DFT results

crystal  symmetry  theory  remark  directionally averaged hole effective mass (harmonic mean) [m_0]
CsRbHOI  Cm, monoclinic  DFT-LDA  doubtful  2.981